Relaxed structures from a DFT study of interstitial Ag at the perfect screw dislocation in ZnS (F-43m)

They can include metastable forms and reference structures, such as a clean host or a free molecule. Learned potentials proposed many of the starting structures, and made any amorphous part.

The defect in the dipole's cell (AgS288Zn288, net moment 1 μB), relaxed in r2SCAN:
577
Lattice="20.1315 -18.6379 1.9058 19.5898 18.6379 -1.9058 0 0 15.2456" pbc="T T T"
S 11.743 8.897 -0.906
Zn 27.181 9.753 -0.751
Zn 24.972 6.645 -0.656
Zn 13.945 9.654 -0.669
S 24.978 8.976 -0.604
S 13.949 11.982 -0.614
S 22.778 5.851 -0.541
Zn 18.358 6.575 -0.528
S 18.363 8.907 -0.533
Zn 20.556 9.707 -0.511
S 20.551 12.038 -0.396
Zn 16.137 12.774 -0.428
Zn 22.742 12.838 -0.435
S 16.108 15.1 -0.188
S 22.701 15.166 -0.21
Zn 18.288 15.905 -0.138
S 1.885 -0.381 0.158
Zn 4.063 0.428 0.21
Zn 37.185 0.353 0.239
S 34.996 -0.452 0.321
Zn 11.921 -2.743 0.394
S 8.471 -0.349 0.405
S 4.03 2.751 0.44
Zn 6.221 3.533 0.617
Zn 32.757 3.461 0.64
S 6.221 5.859 0.667
S 32.713 5.797 0.782
Zn 29.701 -5.972 0.903
S 30.491 2.812 0.898
Zn 8.431 6.596 0.892
S 29.861 -3.691 1.04
Zn 28.285 6.63 1.014
Zn 10.655 9.626 1.013
Zn 9.794 -5.758 1.124
S 10.656 2.675 1.067
S 12.854 5.769 1.13
S 28.286 8.963 1.128
Zn 10.636 0.349 1.157
S 26.083 5.869 1.233
S 15.059 8.878 1.246
S 7.591 -6.55 1.305
Zn 30.232 0.635 1.343
Zn 12.866 3.435 1.27
Zn 26.077 3.539 1.273
Zn 15.055 6.547 1.286
Zn 23.864 9.743 1.316
S 9.808 -3.427 1.358
S 17.283 2.68 1.441
S 23.89 2.749 1.449
S 19.471 5.814 1.383
Zn 21.664 6.614 1.365
S 21.669 8.946 1.385
Zn 17.253 9.672 1.37
S 23.861 12.075 1.448
Zn 19.474 3.483 1.483
S 17.251 12.002 1.47
Zn 19.439 12.804 1.523
Zn 31.916 -2.905 1.65
Zn 5.295 -2.661 1.629
S 15.127 -0.461 1.563
S 28.191 -0.375 1.602
Zn 17.311 0.35 1.648
S 21.741 -0.382 1.722
Zn 23.925 0.424 1.656
S 19.403 15.131 1.745
Zn 21.584 15.941 1.724
S 19.66 -3.509 2.052
Zn 15.254 -2.765 2.068
Zn 21.843 -2.702 2.067
S 5.171 -0.356 2.098
S 38.312 -0.414 2.112
Zn 0.773 0.395 2.085
S 26.278 -3.451 2.215
Zn 19.752 -15.153 2.315
S 17.518 -6.635 2.343
Zn 19.708 -5.836 2.284
S 13.082 -3.557 2.305
Zn 33.851 0.325 2.277
Zn 7.341 0.449 2.313
S 17.559 -15.953 2.361
S 19.744 -12.822 2.424
Zn 21.939 -12.026 2.438
S 21.94 -9.694 2.423
Zn 17.526 -8.964 2.443
S 24.133 -6.57 2.359
Zn 15.33 -12.075 2.527
Zn 24.139 -8.903 2.493
Zn 13.106 -5.871 2.549
Zn 26.338 -5.791 2.475
Zn 28.46 -2.708 2.499
S 33.834 2.66 2.515
S 7.335 2.765 2.534
S 15.327 -9.746 2.575
S 31.688 -0.537 2.573
S 28.562 -9.71 2.691
Zn 31.612 6.599 2.718
S 9.543 5.803 2.828
Zn 10.902 -8.911 2.86
S 30.808 -6.699 2.857
Zn 9.539 3.471 2.93
Zn 29.356 3.579 2.865
S 29.388 5.886 2.917
S 11.763 8.863 2.94
S 10.902 -6.578 2.984
Zn 11.757 6.537 3.025
Zn 24.969 6.647 3.149
Zn 27.179 9.755 3.06
Zn 32.991 -5.918 3.214
Zn 6.471 -5.779 3.241
S 11.804 -0.523 3.211
S 13.969 2.644 3.207
S 27.172 2.797 3.193
S 16.164 5.774 3.206
S 24.976 8.978 3.204
Zn 13.963 9.631 3.152
S 13.973 11.955 3.219
Zn 16.165 3.441 3.325
Zn 22.773 3.521 3.348
S 22.775 5.852 3.267
Zn 18.358 6.574 3.281
S 18.364 8.906 3.276
Zn 20.556 9.708 3.297
Zn 8.593 -2.618 3.414
Zn 13.98 0.305 3.42
S 20.585 2.719 3.4
S 20.554 12.038 3.414
Zn 16.155 12.762 3.389
Zn 22.744 12.841 3.374
S 33.03 -3.596 3.528
S 6.424 -3.443 3.486
Zn 27.108 0.487 3.494
S 18.434 -0.418 3.582
S 24.97 -0.361 3.618
Zn 20.617 0.391 3.601
S 16.139 15.087 3.646
S 22.705 15.169 3.599
Zn 35.182 -2.76 3.669
Zn 18.309 15.905 3.682
Zn 18.544 -2.736 3.933
S 16.366 -3.544 3.992
S 22.954 -3.479 4.007
S 1.888 -0.379 3.967
Zn 4.066 0.431 4.02
Zn 37.191 0.358 4.048
Zn 25.138 -2.672 4.069
S 35.007 -0.452 4.129
S 20.864 -15.916 4.208
S 20.818 -6.603 4.203
Zn 16.408 -5.866 4.244
Zn 23.012 -5.808 4.241
Zn 11.919 -2.744 4.204
S 8.472 -0.349 4.215
Zn 16.448 -15.187 4.291
Zn 23.054 -15.116 4.255
S 23.05 -12.787 4.347
Zn 18.632 -12.062 4.337
S 18.633 -9.73 4.346
Zn 20.828 -8.934 4.321
S 4.032 2.754 4.251
S 16.434 -12.854 4.417
S 25.252 -9.668 4.416
S 14.217 -6.647 4.443
S 27.459 -6.562 4.418
Zn 6.223 3.539 4.427
Zn 25.248 -12 4.464
Zn 14.22 -8.972 4.494
S 29.69 -3.467 4.52
Zn 32.721 3.454 4.454
S 6.226 5.867 4.478
Zn 27.461 -8.9 4.565
Zn 30.484 0.363 4.627
S 32.708 5.79 4.595
S 12.011 -9.707 4.737
Zn 29.674 -5.8 4.661
S 30.504 2.696 4.667
Zn 8.436 6.607 4.701
Zn 10.643 9.691 4.795
Zn 9.793 -5.758 4.935
S 10.658 2.673 4.88
Zn 28.273 6.654 4.854
S 28.282 8.98 4.947
Zn 10.638 0.348 4.97
S 12.862 5.758 4.955
S 7.59 -6.548 5.115
Zn 12.87 3.426 5.089
Zn 26.05 3.571 5.1
S 26.069 5.894 5.051
Zn 15.063 6.535 5.103
S 15.072 8.863 5.067
Zn 23.861 9.75 5.123
S 9.807 -3.427 5.169
S 19.469 5.815 5.193
Zn 21.66 6.617 5.173
S 21.668 8.949 5.196
Zn 17.262 9.663 5.186
S 28.322 -0.367 5.307
S 17.28 2.679 5.252
S 23.87 2.761 5.265
Zn 19.469 3.484 5.292
S 17.263 11.992 5.288
S 23.861 12.081 5.259
Zn 19.448 12.8 5.337
Zn 31.791 -2.758 5.386
Zn 5.298 -2.658 5.439
S 15.122 -0.462 5.373
S 21.705 -0.384 5.541
Zn 17.305 0.35 5.455
Zn 23.871 0.437 5.497
Zn 21.595 15.94 5.537
S 19.417 15.127 5.561
S 19.65 -3.513 5.862
Zn 15.25 -2.766 5.877
Zn 21.83 -2.703 5.877
S 5.175 -0.353 5.907
S 38.32 -0.414 5.919
Zn 0.779 0.397 5.895
S 26.27 -3.446 6.029
Zn 19.754 -15.152 6.127
Zn 19.703 -5.839 6.095
S 13.079 -3.557 6.116
Zn 33.864 0.314 6.086
Zn 7.344 0.453 6.123
S 17.561 -15.951 6.175
S 19.744 -12.821 6.235
Zn 21.94 -12.025 6.25
S 21.941 -9.693 6.234
S 17.514 -6.639 6.154
S 24.132 -6.568 6.171
Zn 28.444 -2.637 6.224
Zn 15.326 -12.082 6.34
Zn 17.523 -8.968 6.255
Zn 24.14 -8.901 6.304
Zn 26.334 -5.785 6.287
S 31.689 -0.519 6.327
S 33.831 2.656 6.319
S 7.337 2.769 6.344
S 15.325 -9.752 6.386
Zn 13.105 -5.87 6.36
S 28.565 -9.696 6.501
Zn 31.601 6.589 6.529
S 30.783 -6.617 6.603
Zn 29.38 3.504 6.616
S 9.544 5.81 6.637
Zn 10.902 -8.908 6.674
Zn 9.542 3.477 6.739
S 29.391 5.837 6.711
S 11.75 8.896 6.728
S 10.901 -6.575 6.796
Zn 11.752 6.564 6.827
Zn 27.177 9.766 6.879
Zn 32.981 -5.892 7.006
S 11.806 -0.522 7.025
S 13.974 2.641 7.025
S 27.176 2.783 6.975
S 16.17 5.77 7.025
Zn 24.953 6.673 6.961
S 24.971 8.998 7.017
Zn 13.958 9.638 6.954
S 13.967 11.962 7.007
Zn 6.471 -5.775 7.053
Zn 16.169 3.437 7.142
S 22.766 5.863 7.08
Zn 18.363 6.571 7.098
S 18.369 8.903 7.095
Zn 20.561 9.706 7.113
Zn 8.594 -2.615 7.227
Zn 13.984 0.302 7.236
Zn 27.172 0.461 7.177
S 20.574 2.723 7.212
Zn 22.756 3.534 7.162
S 20.556 12.037 7.232
Zn 16.151 12.763 7.194
Zn 22.746 12.839 7.19
S 32.971 -3.575 7.251
S 6.424 -3.44 7.298
S 18.416 -0.421 7.395
S 25.001 -0.348 7.4
Zn 20.591 0.396 7.418
S 16.127 15.086 7.433
S 22.706 15.168 7.417
Zn 35.138 -2.767 7.461
Zn 18.301 15.901 7.484
Zn 18.53 -2.738 7.74
S 16.356 -3.549 7.802
S 22.947 -3.474 7.812
S 1.898 -0.379 7.774
Zn 4.073 0.433 7.83
Zn 25.126 -2.656 7.87
S 35.017 -0.459 7.932
Zn 37.198 0.355 7.854
S 20.867 -15.915 8.02
S 20.816 -6.603 8.014
Zn 11.921 -2.743 8.018
S 8.472 -0.346 8.027
Zn 16.44 -15.189 8.103
Zn 23.056 -15.115 8.066
Zn 18.632 -12.063 8.148
Zn 20.828 -8.934 8.132
Zn 16.404 -5.87 8.055
Zn 23.009 -5.803 8.051
S 4.035 2.755 8.062
S 16.434 -12.855 8.228
S 23.051 -12.786 8.158
S 18.633 -9.731 8.158
S 25.252 -9.668 8.227
S 27.455 -6.561 8.227
S 29.675 -3.452 8.205
Zn 6.225 3.54 8.238
Zn 25.249 -11.999 8.275
Zn 14.216 -8.978 8.305
S 14.214 -6.652 8.254
Zn 30.481 0.364 8.322
Zn 32.72 3.45 8.258
S 6.226 5.867 8.288
Zn 27.459 -8.898 8.377
Zn 29.664 -5.784 8.449
S 32.709 5.788 8.404
S 12.007 -9.715 8.548
S 30.507 2.695 8.461
Zn 8.436 6.607 8.512
Zn 28.285 6.636 8.644
Zn 10.638 9.704 8.597
Zn 9.794 -5.754 8.748
S 10.658 2.678 8.69
Zn 10.638 0.352 8.781
S 12.858 5.771 8.757
S 26.069 5.913 8.845
S 28.286 8.969 8.752
S 7.589 -6.539 8.93
Zn 12.868 3.436 8.897
Zn 26.044 3.595 8.863
Zn 15.06 6.544 8.913
S 15.064 8.874 8.875
Zn 23.863 9.748 8.946
S 9.808 -3.424 8.981
S 28.318 -0.358 9.047
S 19.472 5.813 9.012
Zn 21.664 6.617 8.995
S 21.67 8.948 9.014
Zn 17.257 9.668 8.997
Zn 31.786 -2.747 9.133
S 17.284 2.678 9.07
S 23.871 2.768 9.063
Zn 19.473 3.483 9.114
S 17.253 11.997 9.099
S 23.861 12.079 9.077
Zn 19.44 12.802 9.15
S 15.125 -0.463 9.191
Zn 5.298 -2.658 9.253
S 21.703 -0.38 9.339
Zn 17.308 0.349 9.279
Zn 23.872 0.442 9.273
S 19.403 15.129 9.373
Zn 21.584 15.94 9.35
S 19.632 -3.515 9.667
Zn 15.253 -2.767 9.693
Zn 21.805 -2.699 9.672
S 5.173 -0.353 9.721
S 38.338 -0.417 9.717
Zn 0.793 0.397 9.701
S 26.264 -3.443 9.814
Zn 19.753 -15.153 9.938
Zn 19.7 -5.84 9.906
S 13.082 -3.558 9.929
Zn 28.444 -2.631 9.932
Zn 33.86 0.313 9.876
Zn 7.343 0.453 9.936
S 17.56 -15.954 9.984
S 19.744 -12.822 10.047
S 21.941 -9.693 10.045
S 17.511 -6.64 9.965
S 24.127 -6.568 9.98
S 31.685 -0.515 10.036
Zn 21.94 -12.025 10.061
Zn 17.521 -8.968 10.065
Zn 24.139 -8.901 10.115
Zn 26.327 -5.78 10.091
S 33.831 2.655 10.128
Zn 15.324 -12.083 10.151
S 15.324 -9.752 10.197
Zn 13.105 -5.871 10.172
S 7.337 2.769 10.156
S 28.564 -9.697 10.309
Zn 31.608 6.594 10.337
S 30.768 -6.603 10.399
Zn 29.395 3.512 10.407
S 9.543 5.812 10.448
Zn 10.902 -8.909 10.484
S 29.4 5.846 10.516
S 11.747 8.9 10.528
S 10.902 -6.576 10.607
Zn 9.541 3.478 10.551
Zn 11.75 6.568 10.633
S 27.166 2.862 10.744
Zn 27.182 9.754 10.687
Zn 32.977 -5.909 10.799
S 11.805 -0.521 10.836
Zn 27.121 0.562 10.843
S 13.972 2.645 10.833
S 16.166 5.775 10.835
Zn 24.972 6.649 10.784
S 24.978 8.98 10.833
Zn 13.952 9.651 10.765
S 13.95 11.976 10.82
Zn 6.471 -5.775 10.869
S 22.777 5.855 10.896
Zn 18.36 6.574 10.91
S 18.364 8.906 10.906
Zn 20.556 9.707 10.927
S 32.981 -3.594 10.994
Zn 8.594 -2.615 11.04
Zn 13.982 0.306 11.048
S 20.59 2.719 11.03
Zn 16.167 3.442 10.954
Zn 22.778 3.525 10.979
S 20.551 12.038 11.043
Zn 16.137 12.769 11.005
Zn 22.742 12.839 11.003
S 6.425 -3.44 11.113
S 18.436 -0.419 11.213
S 24.99 -0.341 11.176
Zn 20.619 0.391 11.24
S 16.11 15.094 11.247
S 22.701 15.167 11.227
Zn 35.144 -2.769 11.256
Zn 18.286 15.905 11.297
S 16.365 -3.545 11.617
S 22.906 -3.481 11.603
Zn 18.543 -2.736 11.561
Zn 25.069 -2.657 11.624
S 1.889 -0.38 11.593
Zn 4.066 0.43 11.645
Zn 37.229 0.36 11.646
S 35.059 -0.456 11.699
S 20.869 -15.915 11.83
S 20.813 -6.606 11.825
Zn 11.921 -2.743 11.829
S 8.472 -0.347 11.839
Zn 16.44 -15.191 11.912
Zn 23.058 -15.115 11.877
Zn 20.826 -8.936 11.943
Zn 16.407 -5.867 11.868
Zn 23.006 -5.808 11.863
S 29.642 -3.435 11.936
S 4.033 2.753 11.874
S 16.434 -12.856 12.039
S 23.051 -12.786 11.969
Zn 18.631 -12.063 11.959
S 18.631 -9.731 11.969
S 25.25 -9.671 12.038
S 27.448 -6.572 12.027
Zn 30.498 0.382 12.046
Zn 25.249 -12.002 12.086
Zn 14.219 -8.974 12.116
S 14.217 -6.649 12.066
Zn 6.223 3.538 12.05
Zn 32.729 3.461 12.065
S 6.226 5.865 12.1
Zn 27.458 -8.908 12.188
Zn 29.635 -5.754 12.242
S 32.715 5.797 12.214
S 30.518 2.713 12.267
Zn 8.436 6.606 12.324
S 12.01 -9.71 12.358
Zn 10.639 9.704 12.398
S 10.657 2.677 12.501
Zn 28.291 6.627 12.454
Zn 9.794 -5.758 12.559
Zn 10.637 0.351 12.592
S 12.856 5.772 12.564
S 28.288 8.961 12.564
S 7.591 -6.548 12.741
S 28.271 -0.164 12.695
Zn 12.867 3.438 12.706
Zn 26.082 3.542 12.713
S 26.084 5.874 12.673
Zn 15.056 6.55 12.722
S 15.058 8.88 12.685
S 9.808 -3.426 12.793
Zn 31.833 -2.764 12.842
S 19.473 5.814 12.821
Zn 21.665 6.614 12.804
S 21.67 8.946 12.824
Zn 17.252 9.672 12.807
Zn 23.864 9.743 12.754
S 17.285 2.68 12.879
S 23.893 2.754 12.885
Zn 19.476 3.483 12.922
S 17.247 12.002 12.908
S 23.861 12.075 12.886
S 15.128 -0.461 13
Zn 19.435 12.803 12.959
Zn 5.295 -2.659 13.065
Zn 17.312 0.35 13.088
Zn 23.924 0.427 13.094
S 21.742 -0.381 13.163
S 19.398 15.13 13.181
Zn 21.58 15.939 13.161
Zn 28.202 -2.432 13.431
S 19.656 -3.51 13.489
Zn 15.254 -2.765 13.505
Zn 21.84 -2.701 13.507
S 5.171 -0.355 13.534
S 38.312 -0.413 13.546
Zn 0.773 0.393 13.521
S 26.167 -3.471 13.563
S 31.834 -0.561 13.617
Zn 19.756 -15.15 13.748
Zn 19.706 -5.836 13.719
S 13.083 -3.557 13.741
Zn 33.966 0.325 13.652
Zn 7.341 0.45 13.748
S 17.565 -15.95 13.794
S 17.516 -6.636 13.777
S 24.126 -6.575 13.792
S 19.745 -12.821 13.857
Zn 21.94 -12.026 13.872
S 21.938 -9.695 13.856
Zn 17.525 -8.964 13.877
Zn 24.135 -8.906 13.926
Zn 26.335 -5.799 13.893
S 33.838 2.662 13.938
Zn 15.33 -12.077 13.96
S 15.327 -9.747 14.009
Zn 13.106 -5.871 13.983
S 7.336 2.767 13.968
S 28.563 -9.698 14.122
Zn 31.606 6.589 14.146
S 30.763 -6.599 14.196
Zn 29.378 3.489 14.204
Zn 10.903 -8.912 14.295
S 9.542 5.809 14.26
S 29.398 5.827 14.33
S 10.902 -6.578 14.419
Zn 9.54 3.475 14.362
Zn 11.75 6.565 14.442
Zn 32.966 -5.871 14.619
S 11.805 -0.522 14.646
S 13.971 2.646 14.642
S 27.197 2.752 14.609
S 16.165 5.776 14.642
Zn 6.472 -5.779 14.677
S 32.956 -3.563 14.839
Zn 27.244 0.409 14.761
S 20.591 2.719 14.838
Zn 16.166 3.443 14.762
Zn 22.78 3.52 14.786
S 6.424 -3.443 14.922
Zn 8.593 -2.618 14.85
Zn 13.982 0.306 14.856
Ag 30.026 -1.547 14.98
S 18.439 -0.418 15.021
S 25.052 -0.357 15.014
Zn 20.623 0.391 15.044
Zn 35.117 -2.766 15.072
S 16.368 -3.544 15.428
S 22.967 -3.473 15.441
Zn 18.545 -2.735 15.372
Zn 25.161 -2.664 15.48
S 20.864 -15.918 15.642
S 20.821 -6.6 15.638
Zn 16.447 -15.18 15.722
Zn 23.054 -15.119 15.689
Zn 16.408 -5.867 15.679
Zn 23.015 -5.803 15.675
S 23.047 -12.79 15.78
Zn 18.636 -12.058 15.771
S 18.635 -9.727 15.781
Zn 20.83 -8.931 15.755
S 27.452 -6.579 15.849
S 16.438 -12.848 15.851
Zn 25.245 -12.008 15.898
S 25.244 -9.678 15.85
Zn 14.218 -8.975 15.927
S 14.217 -6.649 15.878
Zn 27.449 -8.915 16.001
S 12.009 -9.715 16.17
